Simulation summary

[r²SCAN+rVV10] Fr2Se2 (space group No. 71): mean Bader basin volume (Fr) = 45.8 Å³, mean Bader basin volume (Se) = 42.4 Å³
[r²SCAN] Ti3Rh2IrGa3 (space group No. 189): mean Bader basin volume (Ti) = 10.1 Å³, mean Bader basin volume (Rh) = 18.9 Å³, mean Bader basin volume (Ir) = 21.6 Å³, mean Bader basin volume (Ga) = 14.9 Å³
[r²SCAN+rVV10] C18H20N2Se2 (space group No. 2): mean Bader basin volume (C) = 10.3 Å³, mean Bader basin volume (H) = 6.6 Å³, mean Bader basin volume (N) = 14.8 Å³, mean Bader basin volume (Se) = 26.9 Å³
[r²SCAN] Rh3PdSn2 (space group No. 26): mean Bader basin volume (Rh) = 16.6 Å³, mean Bader basin volume (Pd) = 16.2 Å³, mean Bader basin volume (Sn) = 14.9 Å³
[r²SCAN] Pd14AgSb (space group No. 123): mean Bader basin volume (Pd) = 15.3 Å³, mean Bader basin volume (Ag) = 14.8 Å³, mean Bader basin volume (Sb) = 16.2 Å³
[r²SCAN+U] V9O22 (space group P1): mean Bader basin volume (V) = 6.9 Å³, mean Bader basin volume (O) = 13.4 Å³
[r²SCAN+rVV10] orthorhombic lead bromide: mean Bader basin volume (Pb) = 24.8 Å³, mean Bader basin volume (Br) = 32.9 Å³
[r²SCAN+rVV10] C9H12CuN4O6 (space group P-1): mean Bader basin volume (Cu) = 11.8 Å³, mean Bader basin volume (C) = 8.7 Å³, mean Bader basin volume (O) = 17.1 Å³, mean Bader basin volume (N) = 12.3 Å³, mean Bader basin volume (H) = 4.3 Å³
[r²SCAN+rVV10] C16H16ClNO3S (space group No. 4): mean Bader basin volume (C) = 8.9 Å³, mean Bader basin volume (H) = 6.6 Å³, mean Bader basin volume (O) = 16.9 Å³, mean Bader basin volume (N) = 10.5 Å³, mean Bader basin volume (S) = 26.6 Å³, mean Bader basin volume (Cl) = 30.7 Å³
[r²SCAN] Sr3Pd2Ga (space group Pnma): mean Bader basin volume (Sr) = 23.2 Å³, mean Bader basin volume (Pd) = 40.4 Å³, mean Bader basin volume (Ga) = 26.4 Å³
[r²SCAN] Y2Pt5Zn5 (space group Pmmm): mean Bader basin volume (Y) = 15.6 Å³, mean Bader basin volume (Pt) = 21.2 Å³, mean Bader basin volume (Zn) = 13.7 Å³
[r²SCAN] Sr2MgNi3As4 (space group P-4m2): mean Bader basin volume (Sr) = 17.6 Å³, mean Bader basin volume (Mg) = 6.0 Å³, mean Bader basin volume (Ni) = 15.0 Å³, mean Bader basin volume (As) = 24.4 Å³